First-principles data

| formula | case | functional | remark | result |
|---|---|---|---|---|
| I41md NbAs(103) on C2/m Ni3Sn4(100) | - | r²SCAN+rVV10 | - | shortest distance across 2.29 Å; contact potential 0.44 eV |
| cubic ZnS(100)/cubic SrN$_2$O$_6$(100) interface | - | r²SCAN+rVV10 | - | work of separation 0.64 J/m²; shortest distance across 2.25 Å; interface dipole 1.09 eV |
| TiN(111)/4H-SiC(0001) interface with interstitial chlorine | 3.05×10¹⁴ per cm² | r²SCAN | the contact is strongly strained; a lone dopant may differ; an idealized interface; this method failed its lab check on Si and Ge | energy relative to the main interface site (as an interstitial, in the interior of 4H-SiC) 1.81 eV; energy relative to the main interface site (as an interstitial, in the interface) 0.00 eV; energy relative to the main interface site (as an interstitial, in the interior of TiN) 0.79 eV |
| cubic CoSi(111)/hexagonal SrTa$_4$O$_{11}$(11$\bar{2}$0) interface | - | r²SCAN+rVV10 | - | shortest distance across 1.62 Å |
| interface of Hg$_{0.4375}$Cd$_{0.5625}$S with Hg$_{0.125}$Mg$_{0.875}$Se, strained to InP (001) | - | HSE06 with spin–orbit coupling | - | electron barrier from the first layer into the second 1.129 eV; hole barrier from the first layer into the second 0.234 eV; calculated first layer's gap 1.268 eV; calculated second layer's gap 2.630 eV |
| tetragonal ZnSnP$_2$(110) on tetragonal Ga$_2$AsP(100) [zincblende (110)] | - | r²SCAN+rVV10 with HSE06 band edges | not checked against measurements | valence offset (film less substrate) -0.18 eV; conduction offset (film less substrate) -0.22 eV |
| cuprite-type Cu$_2$O(111)–Ag(001) interface | - | r²SCAN+rVV10 with HSE06 band edges | - | electron barrier 0.89 eV |
| amorphous Hf0.5Sc0.5O1.07N0.46 on GaN | - | r²SCAN | a learned potential made the glass | insulator density 6.903 g/cm³; insulator's optical permittivity 5.098 |
| HfSiO$_4$/crystalline CrW interface, with 4.5 O/nm² at the interface | - | r²SCAN | a learned potential made the glass; this method failed its lab check | effective work function 4.764 eV |
| Sn in place of Si at the interface of MoSi2(110) on Si(111) | 1.95×10¹⁴ per cm² | HSE | a nearly equal site gives another shift; an idealized interface; the same calculation in r2SCAN failed its lab check | electron barrier 0.37 eV; hole barrier 0.78 eV |
| Ti$_5$Si$_3$(10$\bar{1}$1)/Si(001) interface with Sc substituted for Ti | 0.56×10¹⁴ per cm² | r²SCAN | an idealized interface; this method failed its lab check | shift of the electron barrier (doped less clean) -0.01 eV |
| amorphous Ta0.6Ge0.4O2.3 on GaN | - | r²SCAN with hybrid band edges | a learned potential made the glass | hole barrier 1.569 eV |
| I-42d AgGaSe2(101) on I-42d CdSnP2(101) | - | r²SCAN+rVV10 with dielectric-dependent hybrid r²SCAN band edges | this method missed its lab check | valence offset (film less substrate) -0.23 eV; conduction offset (film less substrate) 0.08 eV |
| tetragonal ZnSiAs$_2$(100) on cubic CuBr(100), coincidence cell 2 | - | HSE | this method missed its lab check | valence offset (film less substrate) -0.36 eV; conduction offset (film less substrate) -0.85 eV |
| Mg-terminated aluminium diboride-type MgB$_2$(0001)–CoAl(110) interface | - | r²SCAN+rVV10 | - | work of separation 2.96 J/m²; work of adhesion (at most twice the metal's surface energy) 2.96 J/m²; contact angle 84 degrees; spacing 2.36 Å |
| P-6m2 MoC(11-20) on Pcca BiGaO3(001) | - | r²SCAN+rVV10 with HSE06 band edges | this method failed a lab check: a barrier's change between two metals on one substrate | electron barrier 0.77 eV; hole barrier 2.17 eV |
| Er$_{0.6}$La$_{0.4}$O$_{1.5}$/GaN insulator-semiconductor interface | - | r²SCAN with hybrid band edges | a learned potential made the glass; this method failed a lab check: barrier for electrons; 4f levels left out | electron barrier 1.861 eV |
| Zn0.125Cd0.875S/MgS0.5625Se0.3125Te0.125 on Cd0.5625Mg0.4375S(001) | - | HSE06 with spin–orbit coupling | - | electron barrier from the first layer into the second 1.205 eV; hole barrier from the first layer into the second -0.100 eV; calculated first layer's gap 2.189 eV; calculated second layer's gap 3.293 eV |
| I in Ti | - | r²SCAN | - | slope of the stacking-fault energy -31.774 mJ/m² per at.%; stacking-fault energy of the pure metal 349.498 mJ/m²; volume added per dissolved atom 3.885 Å³ |
| wurtzite-type ZnO(11$\bar{2}$0)–Au(111) interface | - | r²SCAN+rVV10 | - | spacing 2.34 Å |
| Zr(0001) on MgO(001) (rock salt structure) | - | r²SCAN+rVV10 | this method failed its lab check | work of separation 1.45 J/m²; work of adhesion (at most twice the metal's surface energy) 1.45 J/m²; contact angle 105 degrees |
| cubic La(110)/cubic pyrochlore Ca$_2$Nb$_2$O$_7$(110) interface | - | r²SCAN+rVV10 | this method failed a lab check: work of separation | work of separation 2.09 J/m² |
| rhombohedral CuAlO$_2$(01$\bar{1}$2) on antiferroelectric PbZrO$_3$(001) | - | r²SCAN+rVV10 with HSE06 band edges | - | valence offset (film less substrate) 1.47 eV; conduction offset (film less substrate) 1.44 eV |
| S in place of As at the interface of Al(001) on GaAs(001), ending in As | 1.56×10¹⁴ per cm² | HSE | the reference site may not be converged; an idealized interface; the same calculation in r2SCAN failed its lab check on Si and Ge | segregation energy (from the interior of GaAs) -1.01 eV |
| Ga$_{0.6}$Nb$_{0.4}$O$_{1.9}$/GaN insulator-semiconductor interface | - | dielectric-dependent PBE0 | a learned potential made the glass | calculated insulator gap 5.675 eV |
| interface of In$_{0.875}$Al$_{0.125}$As$_{0.5625}$Sb$_{0.4375}$ with In$_{0.5625}$Al$_{0.4375}$As$_{0.375}$Sb$_{0.625}$, strained to GaSb (001) | - | HSE06 with spin–orbit coupling | - | electron barrier from the first layer into the second 0.533 eV; hole barrier from the first layer into the second 0.058 eV; calculated first layer's gap 0.274 eV; calculated second layer's gap 0.865 eV |
| Sr$_{0.7}$Y$_{0.3}$O$_{1.15}$/GaN insulator-semiconductor interface | - | r²SCAN with hybrid band edges | a learned potential made the glass; this method failed a lab check: barrier for electrons | electron barrier 1.111 eV |
| R-3m PdCoO2(0001) on P63/mmc AuSn(0001) | - | r²SCAN+rVV10 | - | work of separation 3.38 J/m²; shortest distance across 2.56 Å; contact potential -0.19 eV |
| Fe3Ni on amorphous HfO2 | - | r²SCAN with HSE06 band edges | a learned potential made the glass; doubtful | hole barrier 3.692 eV |
| monolayer arsenene supported on TiSe$_2$ | - | r²SCAN+rVV10 with HSE06 band edges | this method failed a lab check: a barrier's change between two contacts, against spectra | electron barrier 1.672 eV; hole barrier 0.432 eV |
| interface of In$_{0.8125}$Al$_{0.0625}$Ga$_{0.125}$As with In$_{0.1875}$Ga$_{0.8125}$Sb, strained to GaSb (001) | - | HSE06 with spin–orbit coupling | - | electron barrier from the first layer into the second 0.720 eV; hole barrier from the first layer into the second -0.614 eV; calculated first layer's gap 0.319 eV; calculated second layer's gap 0.425 eV |
| rhombohedral NiS(10$\bar{1}$1) contact on trigonal SnS$_2$(0001) | - | r²SCAN+rVV10 with HSE06 band edges | this method failed a lab check: a barrier's change between two metals on one substrate | electron barrier 0.29 eV; hole barrier 1.99 eV |